OsY<sub>4</sub>Br<sub>4</sub> (C2/c) / r2SCAN+rVV10 / distance to the next valence band 0.01 eV
Zn<sub>4</sub>Ni<sub>2</sub>La<sub>3</sub> (C2/m) / r2SCAN meta-GGA / absorption of a small sphere in water (400 to 700 nm) 20 μm²/μm³ / absorption of a small sphere in water (700 to 1350 nm) 4.6 μm²/μm³
iron(II) iodide (FeI<sub>2</sub>) (C2/m) / r2SCAN+U+rVV10 / mean electron effective mass 2.20 electron masses
PtMo<sub>4</sub>Ta<sub>5</sub> (P4/mmm) / r2SCAN meta-GGA / mean Bader basin volume (Ta) 15.1 Å³ / mean Bader basin volume (Mo) 17.7 Å³ / mean Bader basin volume (Pt) 20.8 Å³
PuAgLiO<sub>4</sub> (Imma) / r2SCAN meta-GGA / mean electron effective mass 9.20 electron masses
RhRuZr<sub>6</sub> (I4/mmm) / r2SCAN meta-GGA / nearest neighbours (Zr–Rh) 2.83 Å / nearest neighbours (Zr–Ru) 2.83 Å / nearest neighbours (Zr–Zr) 3.13 Å
CeBaNa<sub>2</sub>Br<sub>8</sub> (P2/m) / r2SCAN+rVV10 / quadrupole coupling size (Ba) 73.9 MHz / highest NQR line (Ba) 39.4 MHz
Cr<sub>2</sub>SrF<sub>6</sub> (C2/m) / r2SCAN+U / net magnetic moment 0.00 μB per atom
KIn2Br3 (I4/mmm) / HSE06 hybrid DFT / computed band gap 2.18 eV
Al<sub>4</sub>Pt<sub>4</sub>Y<sub>3</sub> (Immm) / r2SCAN meta-GGA (remark: metallic, and in good metals electrons carry most of the heat) / bulk over shear modulus 3.65 / longitudinal sound speed 4.33 km/s / transverse sound speed 1.94 km/s / mean sound speed 2.19 km/s / Debye temperature 245 K / minimum lattice thermal conductivity 0.64 W/(m K)
ZnCuRhTi (F-43m) / r2SCAN meta-GGA / mean Bader basin volume (Ti) 9.6 Å³ / mean Bader basin volume (Rh) 19.2 Å³ / mean Bader basin volume (Cu) 13.7 Å³ / mean Bader basin volume (Zn) 12.2 Å³
Ga<sub>2</sub>ZnPd<sub>4</sub>Ca (R-3m) / r2SCAN meta-GGA / states at the Fermi level per eV per atom of its element (Ca 3d) 0.32 / states at the Fermi level per eV per atom of its element (Pd 4d) 0.20 / states at the Fermi level per eV per atom of its element (Zn 3d) 0.009 / states at the Fermi level per eV per atom of its element (Ga 4s) 0.074 / states at the Fermi level per eV per atom of its element (Ga 4p) 0.46
Ti8GeSi7 (P-1) / r2SCAN meta-GGA / states at the Fermi level per eV per atom of its element (Ti 3d) 0.41 / states at the Fermi level per eV per atom of its element (Ge 4s) 0.003 / states at the Fermi level per eV per atom of its element (Ge 4p) 0.045 / states at the Fermi level per eV per atom of its element (Si 3p) 0.042
ordered BaI<sub>0.5</sub>Cl<sub>1.5</sub> (P-4m2) / r2SCAN+rVV10 shifted to the HSE06 gap / onset of direct absorption at 1 per μm 5.72 eV / computed onset above band gap 0.23 eV / onset of direct absorption at 10 per μm 6.15 eV / direct absorption at 589 nm 0.00 per μm / efficiency of an ideal solar cell 0.5 μm thick by direct absorption 0.0 %
Ti8C3ON4 (R-3m) / r2SCAN meta-GGA (remark: metallic, and in good metals electrons carry most of the heat) / bulk over shear modulus 1.40 / longitudinal sound speed 10.1 km/s / transverse sound speed 6.13 km/s / mean sound speed 6.77 km/s / Debye temperature 944 K / minimum lattice thermal conductivity 2.7 W/(m K)
AgCaTeBr (R-3m) / r2SCAN+rVV10 / distance to the next valence band 0.00 eV
thallium thiocyanate (TlSCN) (Pbcm) / r2SCAN meta-GGA / formation energy -0.01 eV per atom [expt.: formation enthalpy = 6.8 kcal/mol (single crystal, 298 K)]
CuIn3Se5 (P1) / r2SCAN+rVV10 / energy above hull 4 meV/atom / cohesive energy 3.45 eV/atom / density 5.55 g/cm³
TiAuF<sub>6</sub> (C2/m) / r2SCAN+U+rVV10 / electron mass (along b) 9.6 m_e / electron mass (along c) 15 m_e
Lu<sub>2</sub>Sr<sub>3</sub>O<sub>5</sub>Br<sub>2</sub> (I4/mmm) / r2SCAN meta-GGA / electron mass (in the ab plane) 0.40 m_e / electron mass (along c) 0.53 m_e
Gd2InGe2 (P4/mbm) / r2SCAN meta-GGA / elastic constant (C11) 95.1 GPa / elastic constant (C12) 48.6 GPa / elastic constant (C13) 53.6 GPa / elastic constant (C33) 130 GPa / elastic constant (C44) 57.1 GPa / elastic constant (C66) 30.5 GPa
PdBa<sub>8</sub>O<sub>2</sub> (C2/m) / r2SCAN+rVV10 / plasma frequency 1.40 eV / rms Fermi velocity 2.47 ×10⁵ m/s / resistivity times mean free path 66.1 ×10⁻¹⁶ Ω m² / lowest plasma frequency 1.16 eV / highest plasma frequency 1.70 eV / resistivity times mean free path along best axis 47.6 ×10⁻¹⁶ Ω m²
CaMg14Zr (P-6m2) / r2SCAN meta-GGA / field gradient Vzz (Ca) 2.02 ×10²¹ V/m² / field gradient's asymmetry (Ca) 0.00 / quadrupole coupling size (Ca) 1.99 MHz / highest NQR line (Ca) 0.426 MHz / field gradient Vzz (Zr) 3.25 ×10²¹ V/m² / field gradient's asymmetry (Zr) 0.00
Sr<sub>4</sub>PSe<sub>2</sub> (Cmcm) / r2SCAN+rVV10 / mean Bader basin volume (Sr) 22.2 Å³ / mean Bader basin volume (P) 48.6 Å³ / mean Bader basin volume (Se) 41.3 Å³